First-principles data

The reaction Hf* + 4 F* + CH3COOH(g) → Hf vacancy + HfF3(CH3COO)(g) + HF(g) at a top Hf atom (originally bonded to 6 F; already out on the surface, 6.3 Å from its lattice site) on fluorinated m-HfO2(-111) with 18.3 F/nm² (for a reconstructed variant of the surface, lateral cell area 1.31 nm²) was studied in ωB97M-V//r²SCAN+rVV10 (remark: r2SCAN+rVV10 missed its lab check on which materials etch; the surface has many rebuilt forms, and lower ones may exist; the surface is metastable, as it has a lower form), where its energy change of the overall reaction per etched atom equals 2.62 eV.
The reaction Ga* + 3 F* + 2 PMe3(g) → GaF3(PMe3)2(g) at the added Ga atom (originally bonded to 6 F) on GaF3(01-12) with one added GaF3 unit (cell area 2.01 nm²) was studied in HSE06-D3(BJ)//r²SCAN+rVV10 (remark: not checked against measurements), where its energy change of the overall reaction per etched atom equals -0.02 eV.